clean Ir(111), surface Ir atom (bonded to 9 Ir, and to Cl of the adsorbate; level with the adsorbate-free surface's top heavy atom; one of 6 alike) beside reacted PCl3 (split into ClP (on Ir) and 2 × Cl (on Ir)), coverage = 0.98/nm2
functional: PBEsol ΔSCF on r2SCAN+rVV10 geometries
remark: its lab check passed, but had no case like this; other products may be lower
core-level Ir 4f7/2 binding energy (from the Fermi level, calibrated to one measured line): 60.52 eV
core-level Ir 4f7/2 binding-energy shift (relative to the substrate's own line): -0.29 eV